Calculated properties

ZnAl5O8 [F-43m] | r2SCAN, for the best-conducting or the mean polarisation | lowest plasmon resonance energy (max-conductivity or avg. polarization) 1.66 eV
PbVO3 [P4mm] | r2SCAN+DMFT at 600 K with no U on the anions | photon energy at which an insulator's DMFT absorption coefficient reaches 5 μm⁻¹ 3.4 eV | DMFT solar absorptance of an insulating film 200 nm thick 40 % | α(633 nm) from DMFT 3.7 per μm | DMFT reflectance at 633 nm 19 %
double perovskite Dy2NiRuO6 | r²SCAN (remark: 4f levels left out) | calculated smallest direct gap 0.64 eV | calculated SOC-corrected band gap 0.59 eV
Lu4In2O9 [P-3c1] | HSE06 | calculated smallest direct gap 4.74 eV
Hf5VSi4 [P4/m] | Meep, on r2SCAN | contrast of the reticle's dense line/space pattern 95.2 % | reticle-induced offset in best focus between two pitches 5.3 nm
Cd2Ge2As3P [C2], temperature: 300, mass of: As, mass: 31.0 | Boltzmann equation in r2SCAN+rVV10, with As's mass set to 31 | off-diagonal share of the phonon thermal conductivity at 300 K from r2SCAN Boltzmann transport with one atomic species assigned a different mass 1.00 % | r2SCAN BTE 4ph share of heat-carrying phonon scattering at T = 300 K with mass substitution on one element 17.0 % | phonon mean free path at 50% cumulative lattice thermal conductivity at 300 K (BTE, r2SCAN, one element's mass changed) 211.1 nm | lattice thermal conductivity along the a axis at 300 K from the Boltzmann transport equation in r2SCAN with the atomic mass of one element changed 8.64 W m⁻¹ K⁻¹ | κl,b (300 K, BTE, r2SCAN, mass substitution on one element) 9.35 W m⁻¹ K⁻¹ | κph ∥ c (300 K, phonon BTE, DFT-r2SCAN, modified mass for one element) 9.34 W m⁻¹ K⁻¹
ZrOTe [P4/nmm] | r²SCAN | electronic part of the relative permittivity at the r²SCAN level 9.94
Cd2GeTe4 [I-4] | DD-RSH-CAM with spin-orbit coupling | calculated bandgap 1.16 eV
Pd4Se [P-421c] | r2SCAN+rVV10 | bulk elastic modulus 160 GPa
Cu2GaAlS4 [I-4] | Boltzmann equation in r2SCAN | fraction of the phonon thermal conductivity carried by interband tunneling at 300 K (r2SCAN BTE) 1.43 % | κL,max/κL,min at 300 K (r2SCAN, BTE) 1.05 | smallest eigenvalue of the κL tensor at 300 K (r2SCAN-BTE) 7.97 W m⁻¹ K⁻¹ | mean relative phonon linewidth at 300 K (BTE, r2SCAN) 2.66 % | κl,avg at T = 300 K (r²SCAN) 8.22 W m⁻¹ K⁻¹
CsGdCdTe3 [Cmcm] | r2SCAN+rVV10 | ΔHf -1.29 eV/atom
Cu2CdO4 [I41/a] | derived from AMSET without the carriers' screening of phonons (r2SCAN's bands fitted to HSE06's, with spin-orbit coupling), and from the phonons' Boltzmann equation (r2SCAN+U) | figure of merit zT at 600 K and optimal electron doping, with κl scaled from its 300 K value 0.157